Calculated properties

MS2 run on VSe2, sheet finished: net spin moment = 0.33 μB/atom
DFT (LDA) run on Re2SeTe3 (#156) finished: net spin moment = 0.00 μB/atom